Computed values

DFT-r2SCAN predicts that monoclinic Ca<sub>2</sub>MgGaN<sub>3</sub> (calcium magnesium gallium nitride) (space group #8) has an energy of formation of -0.9 eV per atom.